DFT results

[r2SCAN meta-GGA] CaScAg2 intermetallic [#123]: shortest Sc–Ag bond length = 2.92 angstrom, shortest Ca–Ag bond length = 3.24 angstrom
[r2SCAN meta-GGA] CuMg6ZnO8 [P4/mmm]: shortest Mg–O bond length = 2.08 angstrom, shortest Cu–O bond length = 2.09 angstrom, shortest Zn–O bond length = 2.11 angstrom